{"formula": "thermal ALD of NiAl on Al/Ni-terminated NiAl(110) from Ni(EtCp)2, then AlI3, then H2", "case": "doses: 10 Pa for 2 s then 100 Pa for 10 s then 100 Pa for 10 s, with 5 s purges", "xc": "a mean-field microkinetic model on rev-vdW-DF2 (worse than guessing on published processes)", "remark": "this model missed its lab check; growth from the precursor alone may be false; the model has no sink for the precursor's carbon, so any that stays limits growth; by-products leave only because the model's crowding weakens their binding; self-limited growth, off the film's composition; the amount may depend on the film's assumed reach; growth that counts as self-limited may still rise with the dose", "net Al growth per cycle (300 °C) [atoms/nm²]": 2.4, "net Ni growth per cycle (300 °C) [atoms/nm²]": 5.0}
{"formula": "thermal ALD of Al3Ta on Al-terminated Al3Ta(110) from Ta(CH3O)5, then Al(N(CH3)2)3, then H2", "case": "doses: 10 Pa for 2 s then 100 Pa for 10 s then 100 Pa for 10 s, with 5 s purges", "xc": "a mean-field microkinetic model on RPBE//rev-vdW-DF2 (worse than guessing on published processes)", "remark": "this model missed its lab check; the model has no sink for the precursor's carbon, so any that stays limits growth; saturation is unsure, as dense layers rebuild the surface; no growth of Al3Ta, with solid Al2O3 favoured; that may be false, as this functional puts deposition too far uphill; not yet steady", "net Al growth per cycle (200 °C) [atoms/nm²]": 0.046, "net Ta growth per cycle (200 °C) [atoms/nm²]": 0.046}
{"formula": "thermal ALD of RuAl on Al-terminated RuAl(100) from Ru(dmbd)(CO)3, then Al(N(CH3)2)3, then H2", "case": "doses: 10 Pa for 2 s then 100 Pa for 10 s then 100 Pa for 10 s, with 5 s purges, dmbd: 2,3-dimethylbutadiene", "xc": "a mean-field microkinetic model on r2SCAN+rVV10//rev-vdW-DF2 (worse than guessing on published processes)", "remark": "this model missed its lab check; growth from the precursor alone may be false; the model has no sink for the precursor's carbon, so any that stays limits growth; no growth of RuAl, with solid C favoured; that may be false, as this functional puts deposition too far uphill", "net Al growth per cycle (100 °C) [atoms/nm²]": 0.00, "net Ru growth per cycle (100 °C) [atoms/nm²]": 0.00, "net Al growth per cycle (200 °C) [atoms/nm²]": 0.00, "net Ru growth per cycle (200 °C) [atoms/nm²]": 0.00}
{"formula": "thermal ALD of IrAl on Al/Ir-terminated IrAl(110) using IrF₆ and then AlH(CH₃)₂", "case": "doses: 10 Pa for 2 s then 100 Pa for 10 s, with 5 s purges", "xc": "a mean-field microkinetic model on r2SCAN+rVV10//rev-vdW-DF2 (worse than guessing on published processes)", "remark": "this model missed its lab check; some by-products' volatility is assumed; saturation is unsure, as dense layers rebuild the surface; no growth of IrAl, with solid AlF3 favoured; that may be false, as this functional puts deposition too far uphill; the co-reactant alone keeps depositing its own metal; a gap in growth may be false, as a full layer can jam in the model", "net Al growth per cycle (400 °C) [atoms/nm²]": 0.00, "net Ir growth per cycle (400 °C) [atoms/nm²]": 0.00}
{"formula": "thermal ALD of CoAl on Al/Co-terminated CoAl(110) from CoCp2, then Al(C2H5)3", "case": "doses: 10 Pa for 2 s then 100 Pa for 10 s, with 5 s purges", "xc": "a mean-field microkinetic model on r2SCAN+rVV10//rev-vdW-DF2 (worse than guessing on published processes)", "remark": "this model missed its lab check; the model has no sink for the precursor's carbon, so any that stays limits growth; the slab's lower magnetic state isn't used; no growth of CoAl, with solid C favoured; that may be false, as this functional puts deposition too far uphill", "net Al growth per cycle (100 °C) [atoms/nm²]": 0.00, "net Co growth per cycle (100 °C) [atoms/nm²]": 0.00, "net Al growth per cycle (200 °C) [atoms/nm²]": 0.00, "net Co growth per cycle (200 °C) [atoms/nm²]": 0.00, "net Al growth per cycle (300 °C) [atoms/nm²]": 0.00, "net Co growth per cycle (300 °C) [atoms/nm²]": 0.00}
{"formula": "thermal ALD recipe for RhAl with Rh(CH₂CHCH₂)₃ first, Al(N(CH₃)₂)3 second and H₂ third on (110)-oriented, Al/Rh-terminated RhAl", "case": "doses: 10 Pa for 2 s then 100 Pa for 10 s then 100 Pa for 10 s, with 5 s purges", "xc": "a mean-field microkinetic model on RPBE//rev-vdW-DF2 (worse than guessing on published processes)", "remark": "this model missed its lab check; the model has no sink for the precursor's carbon, so any that stays limits growth; the cycles deposit an excess of the co-reactant's metal, with solid Al4C3 favoured", "net Al growth per cycle (400 °C) [atoms/nm²]": 1.1, "net Rh growth per cycle (400 °C) [atoms/nm²]": 0.00}
{"formula": "thermal ALD of Al3Sc on Al/Sc-terminated Al3Sc(111) from ScCp3, then Al(CH3CH(CH2)CH3)3", "case": "doses: 10 Pa for 2 s then 100 Pa for 10 s, with 5 s purges", "xc": "a mean-field microkinetic model on optB88-vdW//rev-vdW-DF2 (worse than guessing on published processes)", "remark": "this model missed its lab check; the precursor already loosens a ligand as it lands; the model has no sink for the precursor's carbon, so any that stays limits growth; no growth of Al3Sc, with solid Al4C3 favoured; that may be false, as this functional puts deposition too far uphill; not yet steady", "net Al growth per cycle (100 °C) [atoms/nm²]": 0.11, "net Sc growth per cycle (100 °C) [atoms/nm²]": 0.00}
{"formula": "thermal ALD of TiAl on Al-terminated γ-TiAl(110) from Ti(N(CH3)2)3Cp, then AlI3, then H2", "case": "doses: 10 Pa for 2 s then 100 Pa for 10 s then 100 Pa for 10 s, with 5 s purges", "xc": "a mean-field microkinetic model on RPBE//rev-vdW-DF2 (worse than guessing on published processes)", "remark": "this model missed its lab check; the model has no sink for the precursor's carbon, so any that stays limits growth; saturation is unsure, as dense layers rebuild the surface; no growth of TiAl; that may be false, as this functional puts deposition too far uphill", "net Al growth per cycle (100 °C) [atoms/nm²]": 0.00, "net Ti growth per cycle (100 °C) [atoms/nm²]": 0.00, "net Al growth per cycle (200 °C) [atoms/nm²]": -0.026, "net Ti growth per cycle (200 °C) [atoms/nm²]": -0.027}
{"formula": "thermal ALD of CuAl2 on Al-terminated θ-CuAl2(001) from Cu(dmap)2, then AlI3, then H2", "case": "doses: 10 Pa for 2 s then 100 Pa for 10 s then 100 Pa for 10 s, with 5 s purges, dmap: 1-dimethylamino-2-propoxide", "xc": "a mean-field microkinetic model on optB88-vdW//rev-vdW-DF2 (worse than guessing on published processes)", "remark": "this model missed its lab check; the precursor already loosens a ligand as it lands; the model has no sink for the precursor's carbon, so any that stays limits growth; saturation is unsure, as dense layers rebuild the surface; no growth of CuAl2, with solid C favoured; that may be false, as this functional puts deposition too far uphill; not yet steady", "net Al growth per cycle (200 °C) [atoms/nm²]": 0.00, "net Cu growth per cycle (200 °C) [atoms/nm²]": 0.013}
{"formula": "thermal ALD of Al3Ti on Al-terminated Al3Ti(110) from Ti(N(CH3)2)3Cp, then Al(CH3)2Cl, then H2", "case": "doses: 10 Pa for 2 s then 100 Pa for 10 s then 100 Pa for 10 s, with 5 s purges", "xc": "a mean-field microkinetic model on optB88-vdW//rev-vdW-DF2 (worse than guessing on published processes)", "remark": "this model missed its lab check; the model has no sink for the precursor's carbon, so any that stays limits growth; saturation is unsure, as dense layers rebuild the surface; no growth of Al3Ti, with solid TiC favoured; that may be false, as this functional puts deposition too far uphill; the co-reactant alone keeps depositing its own metal; not yet steady", "net Al growth per cycle (300 °C) [atoms/nm²]": -0.045, "net Ti growth per cycle (300 °C) [atoms/nm²]": -0.016}